DFT results

At the rMS-RPBEl level, CrB-type YSi (space group Cmcm) shows a volume of 21.9 Å³ per atom.